Calculated properties

SiS2 (silicon disulfide), 2D sheet, bilayer, parallel stacking, S above subsurface S | rVV10 | electron affinity: 5.26 eV
ZrSeHI, 2D sheet, bilayer, 0° twist, Se atop Zr | r²SCAN (remark: doubtful) | electron affinity: 2.57 eV
CdBr2 (cadmium bromide), 2D sheet | LDA | electron affinity: 4.01 eV
GeSb2Se4, 2D sheet | r²SCAN+rVV10 (remark: doubtful) | electron affinity: 5.48 eV
Sc2Se3 (scandium(III) selenide), 2D sheet, bilayer, parallel stacking, Se above subsurface Se | mTASK | electron affinity: 4.30 eV
GaAlSeS, 2D sheet, bilayer, one layer rotated by 180°, Se directly above Se | PBEsol+D3(BJ) (remark: doubtful) | electron affinity: 3.66 eV
CrSCl (chromium sulfide chloride), 2D sheet, two monolayers in the same orientation, chlorine above chlorine | LAK (remark: doubtful) | electron affinity: 5.65 eV
Sb2SSe2, 2D sheet, bilayer, 0° twist, Se atop S | LDA | electron affinity: 4.96 eV
Te2Se, 2D sheet, two monolayers stacked with a 180° twist, tellurium above selenium | r²SCAN+D3(BJ) (remark: doubtful) | electron affinity: 5.39 eV
Mg2Ga2S5, 2D sheet | r²SCAN+D4 | electron affinity: 3.77 eV
MgSnSi2O6, 2D sheet | MS1 (remark: doubtful) | electron affinity: 0.68 eV
PbAt2, sheet, two layers, parallel, At over a deeper At | HISS+SOC | electron affinity: 4.47 eV
Pb2Bi2S5, sheet, two layers, parallel, S over a deeper S | sX-LDA (remark: doubtful: the run may have ended in a false, metastable or unconverged electronic or spin state) | electron affinity: 5.52 eV
SnHgSe2, 2D sheet, two monolayers in the same orientation, selenium above selenium | r²SCAN+D3(BJ) (remark: doubtful) | electron affinity: 4.21 eV
ordered In0.5Ga0.5Se, 2D sheet, bilayer, 0° twist, Se atop Ga | LDA (remark: doubtful) | electron affinity: 4.47 eV
SnZnS2, sheet | LDA (remark: doubtful) | electron affinity: 3.58 eV